With ωB97M-V//ωB97X-D3(BJ), we obtain for gaseous CBr2 (name: dibromomethylene) a Br 4p contribution to the hole orbital after ionisation without geometry relaxation of 42 %, a C 2p contribution to the hole orbital after ionisation without geometry relaxation of 35 %, a C 2s contribution to the hole orbital after ionisation without geometry relaxation of 20 % and an rms radius of the orbital vacated by ionization without geometry relaxation of 1.7 Å.
With ωB97M-V//ωB97X-D3(BJ), we obtain for gaseous AlBr3(thf) (name: tribromo(tetrahydrofuran)aluminium) a Br 4p contribution to the hole orbital after ionisation without geometry relaxation of 100 % and an rms radius of the orbital vacated by ionization without geometry relaxation of 2.5 Å.
With ωB97M-V//ωB97X-D3(BJ), we obtain for gaseous NHBr2 (name: dibromoamine) a Br 4p contribution to the hole orbital after ionisation without geometry relaxation of 59 %, a N 2p contribution to the hole orbital after ionisation without geometry relaxation of 35 %, a N 2s contribution to the hole orbital after ionisation without geometry relaxation of 5 % and an rms radius of the orbital vacated by ionization without geometry relaxation of 1.8 Å.
Calculations on gaseous GeCl3Br (name: bromotrichlorogermane) with ωB97M-V//ωB97X-D3(BJ) yield a Br 4p contribution to the hole orbital after ionisation without geometry relaxation of 85 %, a Cl 3p contribution to the hole orbital after ionisation without geometry relaxation of 14 % and an rms radius of the orbital vacated by ionization without geometry relaxation of 1.7 Å.
Calculations on gaseous CH2ClBr (name: bromochloromethane) with ωB97M-V//ωB97X-D3(BJ) yield a Br 4p contribution to the hole orbital after ionisation without geometry relaxation of 87 %, a H 1s contribution to the hole orbital after ionisation without geometry relaxation of 6 %, a Cl 3p contribution to the hole orbital after ionisation without geometry relaxation of 5 % and an rms radius of the orbital vacated by ionization without geometry relaxation of 1.5 Å.
With ωB97M-V//ωB97X-D3(BJ), we obtain for gaseous ZnFBr (name: bromofluorozinc) a Br 4p contribution to the hole orbital after ionisation without geometry relaxation of 97 % and an rms radius of the orbital vacated by ionization without geometry relaxation of 1.4 Å.